Computed values

formula, case, method, remark, result
the reaction SiH3CH3* → CH3* + SiH3* on Si-terminated NiSi2(111) precovered with 5.2 CH3 per nm², 1.15 nm² cell, r2SCAN+rVV10//rev-vdW-DF2, not checked against measurements, "reaction energy E_rxn, non-interacting separate adsorbates -0.57 eV"
reaction Ni(acac)* → Ni* + acac* on Ni/Si-terminated NiSi(010) (axes b < a < c), acac: acetylacetonate, r2SCAN+rVV10//rev-vdW-DF2, this method puts whole depositions too far uphill, "reaction energy E_rxn, non-interacting separate adsorbates -1.51 eV"
amorphous Zr2Al2O7, "reaction Zr-O + HCl → Zr-Cl + H-O of one molecule with one Zr-O bond, mean over 3 typical bonds", PBE0-D3(BJ) on r2SCAN+rVV10 geometries, the same calculation in r2SCAN+rVV10 missed its lab check on reaction energies; a learned potential made the glass; the search is unsure in glasses with a metal; many such bonds gave no path; at some sites the attacked bond doesn't fully break; at some sites it includes a lasting rearrangement of the glass, "net reaction energy E_rxn (reference: molecule in vacuum and empty glass matrix, negative values favorable) 1.80 eV"
reaction Al(C2H5)* → Al* + C2H5* on Al-terminated Al3Ti(110) precovered with 10.7 C per nm², 1.4 nm² cell, optB88-vdW//rev-vdW-DF2, this method puts whole depositions too far uphill; the surface itself rearranges; the layer rearranges into a lower form than its reference; the layer has a lower arrangement that the search missed; may include a further rebuilding of the surface, "reaction energy E_rxn, non-interacting separate adsorbates 0.11 eV"
decomposition of surface-bound HCOOH to surface-bound HCOO and H on Mo(110) with 2.7 coadsorbed N(CH3)2 per nm², 1.12 nm² cell, rev-vdW-DF2, not checked against measurements, "reaction energy E_rxn, non-interacting separate adsorbates -1.42 eV"
reaction Al(acac)(CH3)* → Al(acac)* + CH3* on Al/Ru-terminated RuAl(110), acac: acetylacetonate, rev-vdW-DF2, this method puts whole depositions too far uphill, "reaction energy E_rxn, non-interacting separate adsorbates 0.44 eV"
the reaction SiI3N(CH3)2* → SiI2N(CH3)2* + I* on Si/Ti-terminated Ti5Si3(0001), -, rev-vdW-DF2, not checked against measurements; the program warned about an electronic state, "reaction energy E_rxn, non-interacting separate adsorbates -3.91 eV"
SiH4* dissociation into SiH3* + H* on the Ir(111) surface at an acac coverage of 1.9 nm⁻², "1.61 nm² cell, acac: acetylacetonate", optB88-vdW//rev-vdW-DF2, not checked against measurements; an adsorbed state may be short-lived; it may split as it lands; a bond is so stretched that an adsorbate may be little more than its pieces, "reaction energy E_rxn, non-interacting separate adsorbates -2.05 eV"
surface reaction CHNH2* → CHNH* + H* over θ-CuAl2(101) (Al/Cu termination), -, RPBE//rev-vdW-DF2, not checked against measurements, "reaction energy E_rxn, non-interacting separate adsorbates -0.15 eV"
the reaction Si3H8* → SiH3SiH2SiH2* + H* on Co/Si-terminated CoSi(100) precovered with 2.6 acac per nm², "1.56 nm² cell, acac: acetylacetonate", r2SCAN+rVV10//rev-vdW-DF2, not checked against measurements; an adsorbate has partly split; it may split as it lands; the slab's lower magnetic state isn't used, "reaction energy E_rxn, non-interacting separate adsorbates -0.06 eV"
reaction HCOOH* → HCO* + OH* on Ru(0001) precovered with 1.3 dmpd per nm², "1.59 nm² cell, dmpd: 2,4-dimethylpentadienyl", optB88-vdW//rev-vdW-DF2, not checked against measurements; an adsorbed state may be short-lived, "reaction energy E_rxn, non-interacting separate adsorbates -0.45 eV"
reaction Ru(C6H6)* → Ru(cyclo[CCHCHCHCHCH])* + H* on Ru/Si-terminated CsCl-type RuSi(110) precovered with 14.4 Si per nm², 0.97 nm² cell, RPBE//rev-vdW-DF2, this method puts whole depositions too far uphill; the surface itself rearranges, "reaction energy E_rxn, non-interacting separate adsorbates 0.61 eV"
bond scission in SiH2Br* yielding SiHBr* + H* on Si-terminated HfSi(210) (axes chosen so that b < c < a), -, optB88-vdW//rev-vdW-DF2, not checked against measurements, "reaction energy E_rxn, non-interacting separate adsorbates 0.13 eV"
the reaction SiH3CH3* → SiH2CH3* + H* on Si-terminated NbSi2(10-12) precovered with 13.7 Si per nm², 1.53 nm² cell, RPBE//rev-vdW-DF2, not checked against measurements; the layer has a lower arrangement that the search missed, "reaction energy E_rxn, non-interacting separate adsorbates -0.90 eV"
AlHI* → AlI* + H* on the Al-terminated Ni2Al3(10-11) surface, -, RPBE//rev-vdW-DF2, this method puts whole depositions too far uphill, "reaction energy E_rxn, non-interacting separate adsorbates -0.30 eV"
otherwise clean Ge(111)-2×2 with adatoms, "reaction CH3* + H* → CH4(g) (recombinative desorption) at an adatom and the nearest rest atom (Ge-CH3 and Sn-H), 1.66 nm² cell", RPBE//r2SCAN+rVV10, not checked against measurements, "reaction energy with products at infinite separation -0.66 eV; reaction energy, final state = products on the surface before desorption -0.65 eV; E_des of the gaseous product -0.01 eV"
OH-covered a-SiO2 with 4.1 OH sites per nm², "reaction O-H* + O-Sn(OMe)3* → (O)2Sn(OMe)2* + MeOH (later ligand exchange; following O-H* + Sn(OMe)4 → O-Sn(OMe)3* + MeOH; the grafted Sn is bonded to one O and one OH of the surface), 1.45 nm² cell", r2SCAN+rVV10, not checked against measurements; one patch of a glass that a learned potential made, reaction energy ΔE with the products at infinite separation 0.82 eV; ΔE_rxn to the separated products at the best site found 0.67 eV; reaction energy excluding product desorption -0.11 eV; desorption energy E_des of the gaseous product 0.92 eV
Si4O5N2 in non-crystalline form, "reaction Si-N + HBr → Si-Br + H-N of one molecule with one Si-N bond, at one 1.73 Å bond picked as typical, with the attacked Si bonded to 3 O and 1 N, and the leaving N to 3 Si at angles of 111° and 117° to the bond", r2SCAN on r2SCAN+rVV10 geometries, the same calculation in r2SCAN+rVV10 missed its lab check on reaction energies; a learned potential made the glass; the attacked bond doesn't fully break, "net reaction energy E_rxn (reference: molecule in vacuum and empty glass matrix, negative values favorable) 2.19 eV"
otherwise clean GaP(110), "reaction H* + H* → H2(g) (recombinative desorption) at two bonded surface atoms (Ga-H and P-H), 1.25 nm² cell", rev-vdW-DF2//r2SCAN+rVV10, not checked against measurements, reaction energy ΔE with the products at infinite separation 0.38 eV
surface reaction SiHBr3_ads → SiHBr2_ads + Br_ads on C54-type TiSi2(131) terminated by both Si and Ti atoms (axis convention a < b < c), -, optB88-vdW//rev-vdW-DF2, not checked against measurements, "reaction energy E_rxn, non-interacting separate adsorbates -2.32 eV"
surface step NH_ads → H_ads + N_ads on D0_23-ZrAl3(110) (Al-terminated), -, RPBE//rev-vdW-DF2, not checked against measurements, "reaction energy E_rxn, non-interacting separate adsorbates 0.30 eV"
As2Se3 in non-crystalline form, "reaction As-Se + HF → As-F + H-Se of one molecule with one As-Se bond, at one 2.41 Å bond picked for a low transition state, with the attacked As bonded to 3 Se, and the leaving Se to 2 As at an angle of 89° to the bond", PBE0-D3(BJ) on r2SCAN+rVV10 geometries, the same calculation in r2SCAN+rVV10 missed its lab check on reaction energies; a learned potential made the glass, "net reaction energy E_rxn (reference: molecule in vacuum and empty glass matrix, negative values favorable) 0.26 eV"
decomposition of HCN* to CH* + N* on Al/Sc-terminated Al3Sc(111) preloaded with 12.1 N/nm², 1.16 nm² cell, optB88-vdW//rev-vdW-DF2, "not checked against measurements; the surface itself rearranges; the layer rearranges into a higher form than its reference, and a lower one may exist; the layer rearranges into a lower form than its reference; the layer has a lower arrangement that the search missed; may include a further rebuilding of the surface", "reaction energy E_rxn, non-interacting separate adsorbates -1.85 eV"
the reaction SiClCH2CHCH2* → CH2CHCH2* + SiCl* on Co/Si-terminated CoSi2(110), -, rev-vdW-DF2, not checked against measurements; the surface itself rearranges, "reaction energy E_rxn, non-interacting separate adsorbates 0.05 eV"